{"compound": "the aqueous cleavage of the Si-O bond of Si(OH)2F-OSi(OH)3 (a cluster model of SiO2) by HF", "system": "no further explicit waters, etchant at 1 mol/L, associative path", "method": "PBE0-D3(BJ)/SMD//B3LYP-D4", "remark": "this method missed its lab check", "ΔG(separated reactants → reactant complex) at 25 °C [kJ mol⁻¹]": -0.6, "first transition-state free energy with respect to infinitely separated reactants (silicon–fluorine bond formation and hydrogen transfer, 25 °C) [kJ mol⁻¹]": 91.7, "ΔGIM relative to the sum of the isolated reactants (adduct intermediate, T = 25 °C) [kJ mol⁻¹]": 3.0, "free energy of the second transition state (Si–O bond breaking and hydrogen transfer) with respect to the isolated reactants at 25 °C [kJ mol⁻¹]": 91.3, "ΔG of the product complex vs. separated reactants (25 °C) [kJ mol⁻¹]": -10.5}
{"compound": "the reaction SiHBr* → SiBr* + H* on Mo/Si-terminated tetragonal MoSi2(110)", "method": "rev-vdW-DF2", "remark": "not checked against measurements", "energy of reaction with all species adsorbed separately [eV]": -0.04}
{"compound": "rutile TiO2", "space_group": "P42/mnm", "system": "Mg on Ti's site next to a vacancy of O, charge +1, spin 1/2, about C1 symmetry, nucleus: Ti with 5 O at 1.75 to 1.99 Å, 1.99 Å from the atom with the most spin", "method": "r²SCAN on HSE06 geometries", "remark": "this charge is never the stable one; in a test radical the isotropic part was over 25% off the all-electron value", "isotropic hyperfine parameter a for ⁴⁷Ti [MHz]": 6.58, "⁴⁷Ti anisotropic hyperfine coupling b (A∥ = a + 2b) [MHz]": -0.19}
{"compound": "N-decorated O vacancy near the interface of amorphous La2O3 on amorphous HfO2", "system": "0.5 Å into the a-HfO2 from interface 1", "method": "HSE06", "remark": "one site in one model; shallow levels aren't counted; includes a wider rearrangement of the stack; a more oxidized form may be more stable", "q(EF = E_VBM), a-La2O3 [e]": 5, "stable defect charge for the Fermi level at the bottom of the conduction band of amorphous La2O3 [e]": -1}
{"compound": "P-4m2 phase of Si3Ge with tellurium substituted for 1.04% of its silicon atoms (3.8×10²⁰ dopants per cm³)", "system": "ordered alloy, neutral dopants (periodic supercell), site neighbored by 2 Si and 2 Ge, pristine r2SCAN lattice, site symmetry mm2, spin-orbit coupling excluded", "method": "r2SCAN", "remark": "not checked against measurements; another form is close in energy, and other methods may prefer it", "height of the conduction valley at 0.33 of the Γ-to-Z distance above the conduction band minimum in the pristine host [eV]": 0.189, "variation with doping of Ec − E_CBM for the valley at 0.33 of the way from Γ to Z [eV]": -0.048}
{"compound": "substitutional Cl on the O site in amorphous Ga-Zn-O (Ga:Zn = 1:1)", "system": "mean across sites", "method": "HSE06", "remark": "a learned potential made the glass; not checked against measurements; some of its traps are shallow in r2SCAN, and may ionise in a larger cell", "(+/-) defect level below the bottom of the conduction band [eV]": -0.10}
{"compound": "H2* → 2 H* on Al-terminated Al3Ti(110) with 11.4 Cl atoms per nm² preadsorbed", "system": "1.4 nm² surface supercell", "method": "harmonic transition-state theory on r²SCAN+rVV10//rev-vdW-DF2", "remark": "the same calculation in rev-vdW-DF2 missed its lab check on clean surfaces' barriers; the surface itself rearranges; the layer rearranges into a lower form than its reference; an adsorbed state may be short-lived; the layer has a lower arrangement that the search missed; the barrier may be far too high, as the path may not begin at the reactant's lowest pose; may include a further rebuilding of the surface; a lower path may have been missed; DFT didn't follow the whole path", "log10 of the site-normalized backward rate constant in s⁻¹ at unit coverages, 300 °C": 2.7}
{"compound": "hydroxyl-terminated hexagonal La2O3(0001) with a surface OH density of 10.0 nm⁻²", "system": "surface O atom (bonded to 5 La; 3.3 Å below the adsorbate-free surface's top heavy atom; one of 2 alike) beside reacted H2S (split into SH (on La) and H (on O)), at a coverage of 0.83/nm²", "method": "r²SCAN on r²SCAN+rVV10 geometries", "remark": "one of several forms of this termination; the surface is metastable, as it has a lower form; other products may be lower; a little less sure, as it converged slowly", "final-state partial charge on O from Bader analysis, including the charge of the core hole [e]": -0.86}
{"compound": "the aqueous oxidation of the Si-Si bond of Si(SiH3)3-SiH3 (a cluster model of silicon) by ClO⁻", "system": "3 further explicit waters, etchant at 1 mol/L, multistep oxidation", "method": "PBE0-D3(BJ)/SMD//B3LYP-D4", "remark": "this method missed its lab check", "ΔG(separated reactants → reactant complex) at 25 °C [kJ mol⁻¹]": 44.5, "Gibbs energy change on forming the intermediate (bond not yet broken) from the isolated reactants at 25 °C [kJ mol⁻¹]": 44.5, "Gibbs energy of the second transition state relative to the separated reactants (Si-O forms, Si-Si breaks and O-Cl breaks, 25 °C) [kJ/mol]": 49.7, "ΔG of the product complex vs. separated reactants (25 °C) [kJ mol⁻¹]": -403.3}
{"compound": "In substituting for Hf near the a-HfO2/a-InGaZn4O7 interface", "system": "at a depth of 2.0 Å in amorphous HfO2 from interface 2, 8-fold coordinated by O", "method": "r2SCAN", "remark": "one site in one model; the glass itself may hold the carrier; includes a wider rearrangement of the stack; not converged with the cell's size; the same calculation in HSE06 missed its lab check", "ε(0/-1) − E_VBM, a-InGaZn4O7 [eV]": 0.44}
{"compound": "a Si dangling bond (backed by two C and one O) near the interface of SiO2 on 3C-SiC(001)", "system": "0.8 Å into the 3C-SiC from interface 2", "method": "HSE06", "remark": "one site in one model; this method missed its lab check", "29Si isotropic hyperfine interaction at the main spin-bearing atom, charge state 0 [MHz]": -791.4}
{"compound": "B at an Ti site in a-Ti47N33O20", "system": "mean value over the sites sampled", "method": "RPBE on r²SCAN geometries", "remark": "not checked against measurements; a learned potential made the glass; only 2 sites gave a value; sites were chosen for an easy hop of the host's atom", "hopping barrier to a neighbouring vacant Ti site [eV]": 0.73}